Calculated properties

| compound | symmetry | method | result |
|---|---|---|---|
| Na2CeBiS4 | P2/m | DFT (r2SCAN) | electron m* (∥ b) 0.24 m0; effective mass of electrons at an angle of 2° to the crystallographic a axis 0.64 m0; m_e* at 2° from the ab-plane normal 2.7 m0 |
| Ta₄In | C2/m, monoclinic | DFT (r2SCAN) | number of electrons in occupied 5d states per Ta atom 4.0; Ta 5d-band center vs. E_F (occupied states) -1.92 eV; number of electrons in occupied 5s states per In atom 1.0; In 5s-band center vs. E_F (occupied states) -6.72 eV; number of electrons in occupied 5p states per In atom 2.4; In 5p-band center vs. E_F (occupied states) -3.33 eV |
| TaRhPtCu | I-4m2, tetragonal | DFT (r2SCAN) | wavelength of the reflectance dip 580 nm; dip reflectance 50 % |
| Ba3Te2Se | P-3m1 | r2SCAN + spin-orbit coupling | energy separation of the spin-split valence bands 0.00 meV; coefficient α of the SOC-induced valence-band spin splitting 0.00 eV Å; conduction band spin-splitting energy 0.00 meV; spin-splitting coefficient α for conduction electrons 0.00 eV Å |
| La₄PSe₃ | Cmmm, orthorhombic | r2SCAN+rVV10 | distance between the nearest lanthanum and phosphorus atoms 2.94 Å; distance between the nearest lanthanum and selenium atoms 3.04 Å |
| Rb3Mg2CdF9 | P-3m1 | DFT (r2SCAN) | m* of holes parallel to the (001) plane 5.7 m0; m*_h,∥c 18 m0 |
| BeSnSb₂ | I-42d, tetragonal | hybrid DFT (HSE06) | theoretical VBM–CBM gap 0.56 eV |
| USn₂F₈ | C2/m, monoclinic | r2SCAN+rVV10 | magnitude of the U spin magnetic moment with spin-orbit coupling 1.57 μ_B; total spin mag. moment incl. SO coupling 1.92 μB per formula unit |
| Ra₂La₄CuPtO₁₀ | Cmmm, orthorhombic | r2SCAN+U | magnetization M 0.06 μB/atom |
| Na4PaPu3S8 | R-3m | DFT (r2SCAN) | magnetization M 1.06 μB/atom |
| YSc | Cm | DFT (r2SCAN) | number of electrons in occupied 4d states per Y atom 2.2; Y 4d-band center vs. E_F (occupied states) -1.01 eV; number of electrons in occupied 3d states per Sc atom 1.7; Sc 3d-band center vs. E_F (occupied states) -0.77 eV |
| Y₆AuS₅ | C2/m, monoclinic | DFT (r2SCAN) | second-order elastic constant C11 151 GPa; second-order elastic constant C12 46.2 GPa; second-order elastic constant C13 63.3 GPa; second-order elastic constant C22 151 GPa; second-order elastic constant C23 63.5 GPa; second-order elastic constant C33 133 GPa |
| C₆H₆ClNO₂ | P2₁/m, monoclinic | r2SCAN+rVV10 | Cl NQCC (absolute value) 8.90 MHz; highest nuclear quadrupole resonance frequency of chlorine 4.83 MHz |
| CaLaRhCu | Amm2, orthorhombic | DFT (r2SCAN) | volume-specific absorption cross-section σ_abs/V of a small sphere in H₂O (400–700 nm) 17 μm²/μm³; volume-specific absorption cross-section σ_abs/V of a small sphere in H₂O (700–1350 nm) 6.1 μm²/μm³ |
| Ti₃Ru₄In | R-3m, rhombohedral | DFT (r2SCAN) | bulk elastic modulus 217 GPa |
| CePd5Ge3 | Pnma | DFT (r2SCAN) | orbital-resolved DOS at E_F for Ce 5d (eV⁻¹ per Ce atom) 0.61; orbital-resolved DOS at E_F for Ce 4f (eV⁻¹ per Ce atom) 0.53; orbital-resolved DOS at E_F for Pd 4d (eV⁻¹ per Pd atom) 0.22; orbital-resolved DOS at E_F for Ge 4s (eV⁻¹ per Ge atom) 0.024; orbital-resolved DOS at E_F for Ge 4p (eV⁻¹ per Ge atom) 0.40 |